First-principles data

formula  symmetry  case  theory  remark  result
wurtzite ZnO with 2.08% uncompensated vacancies on the oxygen sublattice  -  Zn₄₈O₄₇ cell relaxed to zero stress, spatially uniform P reversal passing through the layered hexagonal configuration  r2SCAN+rVV10  -  average anion displacement during polarization switching, measured against the cations 1.249 Å; effective charge per anion over the polarization reversal path -2.04 e
polar Pca2₁ phase of ZrO₂ with 3.12 cat.% Ba and compensating vacancies on 1.56% of O sites  -  coherently strained (111) film, -1% biaxial, disorder represented by one Zr₃₁BaO₆₃ quasirandom cell, single ferroelectric domain, 1-axis long, 3-axis parallel to the fluorite-referenced polarization  r2SCAN+rVV10  not checked against measurements  C11 381 GPa; C22 353 GPa; C33 348 GPa; C23 116 GPa; C13 115 GPa; C12 148 GPa
amorphous In-Zn oxide (In:Zn = 1:3)  -  Zn atom (bonded to 4 O at 1.95 to 2.11 Å), defect-free, quenched sample 1  r²SCAN  such values missed their lab check; a learned potential made the glass  ⁶⁷Zn NQCC (C_Q) 16.6 MHz; EFG tensor asymmetry 0.36
hydrogen interstitial (H_i) in amorphous Ga-Zn oxide with Ga:Zn = 2:1  -  168-atom supercell, sample 6  DD-PBE0 + transition-state theory with r2SCAN prefactors  a learned potential made the glass; the activation energy is too high, to judge by measurements  log10 D (cm²/s) at 100 °C, EF at the CBM, with trapping in charge state -1 -28.6; log10 D (cm²/s) at 200 °C, EF at the CBM, with trapping in charge state -1 -22.7; log10 D (cm²/s) at 300 °C, EF at the CBM, with trapping in charge state -1 -18.9; log10 D (cm²/s) at 400 °C, EF at the CBM, with trapping in charge state -1 -16.3
PH₃ on 4H-polytype SiC(0001) whose top Si atoms each carry one OH  -  molecularly adsorbed at 1.02 per nm²  r2SCAN+rVV10  an idealized termination  adsorbate net charge from Bader analysis 0.02 e; vacuum level shift upon adsorption -0.12 eV
monoclinic ZrO2  P21/c  Sn on Zr's site, in its lowest form at each charge  HSEsol  not checked against measurements  lowest principal elastic dipole moment at charge 0 (positive sign: defect expands the lattice) -3.1 eV; middle principal value of the elastic dipole tensor Pij at q = 0 (positive = expands the crystal) -0.7 eV; largest eigenvalue of the defect force-dipole tensor at charge 0 (positive when the defect expands the lattice) 1.7 eV
monoclinic HfO2  P21/c  Ir on Hf's site  HSE  -  300 K emission peak width (FWHM) for capture of a CBM electron by the 0 charge state 0.63 eV
α-Ti  P63/mmc  Au on Ti's site next to a vacancy of Ti, in the lowest form on its migration path  RPBE  a rival form or path lies close; the same calculation in PBEsol missed its lab check  trace of the relaxation volume tensor -8.0 Å3